LAK with a full core hole on r2SCAN geometries predicts that an O atom (neighbours Ga at 1.84 Å (which has 4 O), Zn at 2.01 Å (4 O), Zn at 2.04 Å (4 O), Ga at 2.22 Å (5 O)) in non-crystalline Ga-Zn oxide of metal composition Ga:Zn = 1:1 (quenched sample no. 7, free of defects, convolved with a 1 eV broadening function, energies calibrated on the observed peak of ZnO) (remark: not checked against measurements; a learned potential made the glass) has a peak cross-section of the O K-edge absorption (1st of 2 peaks) of 1.12 Mb and a peak cross-section of the O K-edge absorption (2nd of 2 peaks) of 0.45 Mb.

r2SCAN with half a core hole gives an O atom (neighbours Ga at 1.91 Å (which has 4 O), Zn at 1.98 Å (4 O), Zn at 2.12 Å (4 O), Zn at 2.13 Å (5 O); 2.46 Å from the defect) at an O vacancy (charge +2; the missing O was bonded to 1 In, 1 Ga and 2 Zn; nearest metals Zn at 1.5 Å, Ga at 2.3 Å, In at 2.4 Å, Ga at 3.2 Å and Zn at 3.3 Å) in low-density a-InGaZnO4 model with ρ = 5.53 g·cm⁻³ (convolved with a 1 eV broadening function, energies calibrated on the observed peak of ZnO) (remark: not checked against measurements; a learned potential made the glass) a peak cross-section of the O K-edge absorption (1st of 2 peaks) of 1.30 Mb and a peak cross-section of the O K-edge absorption (2nd of 2 peaks) of 0.86 Mb.

r2SCAN with a full core hole predicts that an O atom (neighbours Ga at 1.84 Å (which has 4 O), Ga at 1.84 Å (4 O), Zn at 1.99 Å (4 O)) in amorphous indium gallium zinc oxide with an atomic ratio of In:Ga:Zn = 1:3:2 (quenched sample no. 8, free of defects, convolved with a 1 eV broadening function, energies calibrated on the observed peak of ZnO) (remark: not checked against measurements; a learned potential made the glass) has a peak cross-section of the O K-edge absorption (1st of 2 peaks) of 1.08 Mb and a peak cross-section of the O K-edge absorption (2nd of 2 peaks) of 0.99 Mb.

r2SCAN with half a core hole gives an O atom (of a hydroxyl; neighbours In at 2.09 Å (which has 5 O), In at 2.19 Å (6 O); H at 0.985 Å; 0.98 Å from the defect) at interstitial H (charge +1; as a hydroxyl; nearest metals In at 2.5 Å, In at 2.7 Å, In at 2.7 Å, In at 2.9 Å and Ga at 2.9 Å) in amorphous indium gallium zinc oxide with an atomic ratio of In:Ga:Zn = 3:2:1 (convolved with a 1 eV broadening function, energies calibrated on the observed peak of ZnO) (remark: not checked against measurements; a learned potential made the glass) a peak cross-section of the O K-edge absorption (1st of 2 peaks) of 0.74 Mb and a peak cross-section of the O K-edge absorption (2nd of 2 peaks) of 1.66 Mb.